Calculated properties

formula  symmetry  case  functional  remark  result
LiTbO2  Pnma  T = 300 K  r2SCAN meta-GGA  -  lattice thermal conductivity 5.7 W/(m K); isotopically pure lattice thermal conductivity 5.7 W/(m K); lattice thermal conductivity in 100 nm grains 3.6 W/(m K); lattice thermal diffusivity 2.2 mm²/s; isochoric heat capacity 2.61 MJ/(m³ K); heat capacity weighted anharmonic linewidth percent of frequency 4.2
Sr5(BO3)3Cl  C222_1  -  r2SCAN meta-GGA  signs depend on the cell's orientation  electrons' part of the Pockels coefficient (r41) 0.25 pm/V; electrons' part of the Pockels coefficient (r52) 0.25 pm/V; electrons' part of the Pockels coefficient (r63) 0.25 pm/V